Task: estimate the LDA result for In2AlPAs2 (I-4m2).
Answer: average electron effective mass 0.05 mₑ

Task: estimate the r2SCAN result for InScO<sub>3</sub> (C2/m).
Answer: average electron effective mass 0.44 mₑ

Task: estimate the PBEsol result for Pb2HfSnO6 (Fm-3m).
Answer: average electron effective mass 0.28 mₑ

Q: What does PBE+D3 give for AuBr (gold monobromide) (I4<sub>1</sub>/amd) (P = 6 GPa)?
A: The average electron effective mass is 0.12 mₑ.

Task: estimate the PBE result for ordered Cd<sub>0.25</sub>Zn<sub>0.75</sub>S (P3m1).
Answer: average electron effective mass 0.16 mₑ

Q: What does vdW-DF give for cotunnite-type tin(II) chloride (Pnma) (under biaxial strain of +1.5% in the (100) plane) (remark: doubtful)?
A: The average electron effective mass is 0.96 mₑ.

Q: What does PBEsol give for AlLaCaO<sub>4</sub> (I4mm)?
A: The average electron effective mass is 0.63 mₑ.

Q: What does PBE give for ordered Mg<sub>0.25</sub>Cd<sub>0.25</sub>Zn<sub>0.5</sub>O (Pm)?
A: The average electron effective mass is 0.17 mₑ.

Q: What does PBEsol give for ordered Ba<sub>0.5</sub>Sr<sub>0.5</sub>HfO<sub>3</sub> (P4/mmm) (under biaxial strain of +2% in the (100) plane)?
A: The average electron effective mass is 0.47 mₑ.

Task: estimate the PBE result for ordered Sr<sub>0.5</sub>Ca<sub>0.5</sub>ZrO<sub>3</sub> (Pmm2).
Answer: average electron effective mass 0.66 mₑ

Q: What does PBEsol give for LiAlO<sub>2</sub> (lithium metaaluminate) (P4<sub>1</sub>2<sub>1</sub>2) (under biaxial strain of -0.5% in the (001) plane)?
A: The average electron effective mass is 0.48 mₑ.

Task: estimate the optB86b-vdW result for NaSb<sub>2</sub>NbO<sub>6</sub> (P4mm) (P = 1 GPa).
Answer: average electron effective mass 0.57 mₑ